Ti3RhN (space group Cmcm); r2SCAN; volume-normalised absorption cross-section of a small spherical particle in water over 400–700 nm 13 μm²/μm³; volume-normalised absorption cross-section of a small spherical particle in water over 700–1350 nm 4.3 μm²/μm³
UCd₂Na₃O₆ (space group C2/m); r2SCAN+U; site-resolved magnetic moment (U) 0.91 μ_B
Ir₄SrGe₆ (space group I4̄2m); r2SCAN (remark: elastically unstable); mass density 10.8 g/cm3
lopezite (bichromate of potash); r2SCAN; average partial charge on potassium by Bader partitioning 0.90 e; average partial charge on chromium by Bader partitioning 2.18 e; average partial charge on oxygen by Bader partitioning -0.88 e